Compound & Space group & System & Method & Remark & Result \\
\hline
hydroxylated (101) face of α-cristobalite SiO$_2$ with 4.9 OH nm⁻² present as single silanols & - & band of the symmetric C-H stretch of CH3 bonded to N (6 modes per cell) at the reacting site after the step Al-O-H* + Hf(NMe2)4 → Al-O-Hf(NMe2)3* + HNMe2 (earlier: AlMe3 monomer binds at O-H and loses Me as CH4, then H2O replaces the grafted group's Me with OH, releasing CH4 (twice)), A$_{cell}$ = 1.6 nm² & r2SCAN+rVV10 & such values missed their lab check in r2SCAN+rVV10; the product may have lower forms & harmonic band position averaged over modes with intensities as weights 2939 1/cm; ν$_{anh}$ (Morse estimate) 2809 1/cm; harmonic frequency ω of the deuterated analog (D for H) 2110 1/cm \\
β-Si$_3$N$_4$(0001) surface terminated with 6.0 NH$_2$ and 6.0 NH per nm² & - & band of the rock of NH2 bonded to Si (the higher in wavenumber of 2 such; 2 modes per cell) at the reacting site after the step Ru(chd)(CO)3 → Ru(chd)(CO)2* + CO (chd = 1,3-cyclohexadiene), A$_{cell}$ = 1.5 nm² & r2SCAN+rVV10 & such values missed their lab check in r2SCAN+rVV10; the product may have lower forms; less sure, as it couples to atoms that were held & harmonic band position averaged over modes with intensities as weights 884 1/cm; harmonic frequency ω of the deuterated analog (D for H) 714 1/cm \\
bare Ru(0001) & - & band of the umbrella of CH3 bonded to three Ru (one mode per cell) at the reacting site after the step SiMe3* → SiMe2* + Me* (earlier: SiMe3(NMe2) dissociates at its bond to NMe2), 1.0 nm² cell & r2SCAN+rVV10 & such values missed their lab check in r2SCAN+rVV10; the product may have lower forms & vibrational frequency in the harmonic approximation 1172 1/cm; harmonic frequency ω of the deuterated analog (D for H) 882 1/cm \\
a-HfO$_2$ with 6.7 surface OH sites per nm² & - & band of the bend of OH bonded to two Hf (the higher in wavenumber of 2 such; one mode per cell) at the reacting site after the step O-H* + SiMe3(NMe2) → O-SiMe3* + HNMe2, A$_{cell}$ = 1.2 nm² & r2SCAN+rVV10 & such values missed their lab check in r2SCAN+rVV10; one small patch, and a learned potential made the glass; the product may have lower forms & vibrational frequency in the harmonic approximation 950 1/cm; harmonic frequency ω of the deuterated analog (D for H) 705 1/cm \\
a-InGaZnO$_4$ with 6.9 surface OH sites per nm² & - & band of the bend of OH bonded to Ga and In (the lower in wavenumber of 2 such; one mode per cell) at the reacting site after the step O-ZrCl3* + H2O → O-ZrCl2(OH)* + HCl (earlier: ZrCl4 binds at O-H and loses Cl as HCl), A$_{cell}$ = 1.2 nm² & r2SCAN+rVV10 & such values missed their lab check in r2SCAN+rVV10; one small patch, and a learned potential made the glass; other bonds also changed, which the equation doesn't show; the product may have lower forms & vibrational frequency in the harmonic approximation 832 1/cm; harmonic frequency ω of the deuterated analog (D for H) 598 1/cm \\
clean Al(111) & - & band of the skeletal bend at C bonded to Al and O (mixed with the skeletal bend at Al bonded to 9 Al and C; motion of the slab's own bonds; one mode per cell) at the reacting site after the step Mo(CO)6 → Mo(CO)5* + CO*, A$_{cell}$ = 1.1 nm² & rev-vdW-DF2 & such values missed their lab check in r2SCAN+rVV10; the product may have lower forms & vibrational frequency in the harmonic approximation 274 1/cm \\
AlN(10$\bar{1}$0) with NH$_2$ and H coadsorbed one per site on all first-layer Al and N atoms respectively & - & band of the antisymmetric N-H stretch of NH2 bonded to Al and Hf (one mode per cell) at the reacting site before the step N-H* + N-Hf(NH2)3* → (N)2Hf(NH2)2* + NH3 (earlier: HfCl4 binds at N-H and loses Cl as HCl, then NH3 replaces the grafted group's Cl with NH2, releasing HCl (three times)), A$_{cell}$ = 0.9 nm² & r2SCAN+rVV10 & - & vibrational frequency in the harmonic approximation 3504 1/cm; ν$_{anh}$ (Morse estimate) 3345 1/cm; harmonic frequency ω of the deuterated analog (D for H) 2575 1/cm \\
2H-tungsten diselenide & - & Se monovacancy complexed with a N substitutional on Se, 2H polytype, at the measured lattice, charge -1, C1 symmetry, local vibrational mode: the 2nd highest of 4 & GGA-PBEsol & the ground state's spin is unsure & vibrational frequency in the harmonic approximation 580 1/cm \\
cubic yttria & Ia$\bar{3}$, #206 & N substitutional on O complexed with an Al substitutional on Y, charge +3, C1 symmetry, local vibrational mode: the 4th highest of 6, mainly a stretch of O-Al & r²SCAN & its lab check passed, but had no case like this & vibrational frequency in the harmonic approximation 690 1/cm; harmonic wavenumber after ¹⁴N → ¹⁵N isotopic substitution at the defect N atom 690 1/cm; harmonic LVM frequency with one ¹⁶O located 1.78 Å from the defect Al replaced by ¹⁸O 675 1/cm \\
wurtzite GaN & P63mc & Li on Ga's site next to Mn on Ga's site, charge 0, Cs symmetry, local vibrational mode: the 4th highest of 7, in a phonon gap & r²SCAN & its lab check passed, but had no case like this & vibrational frequency in the harmonic approximation 425 1/cm; harmonic vibrational wavenumber after ⁷Li → ⁶Li substitution of the defect Li atom 433 1/cm \\
rhombohedral LAO & R$\bar{3}$c, #167 & Al monovacancy complexed with a N substitutional on O, charge +1, C1 symmetry, local vibrational mode: the 2nd highest of 2, an asymmetric O-N-O stretch & r²SCAN & its lab check passed, but had no case like this & vibrational frequency in the harmonic approximation 870 1/cm; harmonic wavenumber after ¹⁴N → ¹⁵N isotopic substitution at the defect N atom 854 1/cm; harmonic LVM frequency with one ¹⁶O located 1.38 Å from the defect N replaced by ¹⁸O 857 1/cm \\
otherwise H-passivated (111) surface of Si & - & band of the Si-H stretch of SiH bonded to two Cl and Si (one mode per cell) at the reacting site after the step SiHCl3(g) → SiHCl2* + Cl* (at two neighbouring top atoms (bare Si and bare Si)), A$_{cell}$ = 1.2 nm² & GGA-PBEsol & the product may have lower forms & vibrational frequency in the harmonic approximation 2146 1/cm \\
Ge(100)-(2×1), with one H on each dimer atom & - & gain peak (mostly the N-C stretch of CH2 bonded to C and N; the lower in wavenumber of 2 such) in the infrared difference spectrum (after less before, reacting groups only, field normal to the surface, 20 cm-1 line width) of the step Ge-H* + Hf(NEtMe)4 → Ge-Hf(NEtMe)3* + HNEtMe, 1.3 nm² cell & r2SCAN+rVV10 & the product may have lower forms & vibrational frequency in the harmonic approximation 1175 1/cm \\
clean Mo(110) & - & band of the bend of CH bonded to two C and two Mo (mixed with the skeletal bend at CH bonded to two C and two Mo; the 7th highest in wavenumber of 7 such; 3 modes per cell) at the reacting site after the step RuCp2 → Ru(C5H5)* + C5H5*, A$_{cell}$ = 1.1 nm² & rev-vdW-DF2 & such values missed their lab check in r2SCAN+rVV10; the product may have lower forms & harmonic band position averaged over modes with intensities as weights 732 1/cm \\
clean Ir(111) & - & band of the symmetric Mo-F stretch of F bonded to Mo (one mode per cell) at the reacting site after the step MoF6 → MoF5* + F*, A$_{cell}$ = 1.0 nm² & r2SCAN+rVV10 & such values missed their lab check in r2SCAN+rVV10; the product may have lower forms & vibrational frequency in the harmonic approximation 663 1/cm \\
4H-silicon carbide & - & interstitial O complexed with a Ti substitutional on Si, 4H polytype, charge +1, Cs symmetry, local vibrational mode: the 2nd highest of 2, mostly of atoms other than the defect's O & RPBE at r2SCAN's lattice & may lie within the host's longitudinal optical band & vibrational frequency in the harmonic approximation 956 1/cm \\